Computed values

When SiZrO4 (No. 115) is calculated with DFT-PBEsol, the mass density is 5.087 g/cm^3, the avg. NN distance r_NN is 1.882 Å, the a-axis length is 3.317 Å, the lattice parameter c is 5.439 Å and the average Si-site bond length (4 nearest neighbors) is 1.817 Å. In the lab, SiZrO4 (zircon, I41/amd) shows a density of 4.6 g/cm³ (298 K).
When zirconium monosilicide (No. 65) is calculated with DFT (LDA), the mass density is 5.755 g/cm^3, the avg. NN distance r_NN is 2.723 Å, the a-axis length is 3.865 Å, the cell length b is 4.644 Å, the lattice parameter c is 3.836 Å and the average Zr-site bond length (12 nearest neighbors) is 2.919 Å. When ZrSi (FeB type, Pnma) is measured, the density is 5.66 g/cm³.
We ran DFT-PBE on AgCrZrTe4 (P2/m) and found that its mass density is 6.367 g/cm^3, its avg. NN distance r_NN is 2.825 Å, its a-axis length is 6.888 Å, its cell length b is 4.003 Å, its lattice parameter c is 7.204 Å and its β (conventional cell) is 90.99 °.
We ran DFT-r2SCAN on Na2TaNbO6 (C2) and found that its mass density is 5.136 g/cm^3, its avg. NN distance r_NN is 2.037 Å, its a-axis length is 5.163 Å, its cell length b is 9.658 Å, its lattice parameter c is 5.514 Å and its β (conventional cell) is 102.0 °.